Formula, Space group, System, Theory, Remark, Formation energy [eV/atom]
monoclinic TaSbO5, #6, -, DFT (LDA), -, -2.39
NbSeS, -, sheet, MACE-MPA-0 (machine-learned potential), -, -0.96
monoclinic MoTiS4, #6, -, PBE+D3(BJ), -, -1.09
CsNbO3, Pm-3m, -, SevenNet-0 (machine-learned potential), -, -2.22
rhombohedral NbTi4N5, #166, -, DFT-PBE, doubtful: it includes the strain energy of another functional's geometry, -1.59
rhombohedral SnSi4CGe4, #160, -, DFT-PBEsol, -, 0.29
orthorhombic SnHfSe4, #74, -, AM05, doubtful: it includes the strain energy of another functional's geometry, -0.78
B2NSb, P-6m2, -, optB88-vdW, -, 1.51
cubic Co6Cr6B, #227, -, DFT-PBE, -, 0.12
tetragonal Sn2CuSbBr8, #99, -, SCAN, doubtful: it includes the strain energy of another functional's geometry, -0.53
hexagonal TaIr6GeSi, #174, -, DFT-PBEsol, -, -0.24
monoclinic Ge2BiSb3Te8, #8, -, RPBE, doubtful: it includes the strain energy of another functional's geometry, 0.03
HfNbV2O8, P2, spins ferromagnetic, DFT-PBE, -, -2.66
CuAl2Se4, Fd-3m, -, DFT-PBEsol, -, -0.63
cubic VSi, #216, -, DFT-PBE, -, 1.01
Mg3Mn2In, Fd-3m, -, DFT-PBE, -, 0.13